Calculations on AgAlCu$_5$Pt (#160) with PET-OMat-S (machine-learned potential) yield an elastic stiffness coefficient c$_{11}$ of 225.3 GPa, an elastic stiffness coefficient c$_{12}$ of 111.4 GPa, an elastic stiffness coefficient c$_{13}$ of 87.44 GPa, an elastic stiffness coefficient c$_{33}$ of 241.7 GPa and an elastic stiffness coefficient c$_{44}$ of 23.20 GPa.
Calculations on Ga2AlAsP2 (C2221) with PBEsol yield a one-third of the trace of the high-frequency dielectric tensor of 10.49 and a static refractive index n(0) averaged over directions of 3.238.